1. In₂STe₂ (space group I4₁md): hybrid DFT (HSE06) formation energy from the elements -0.46 eV/atom
2. Mo₃S₅Se (space group Cm): optB88-vdW (remark: doubtful: it includes the strain energy of another functional's geometry) formation energy from the elements -0.85 eV/atom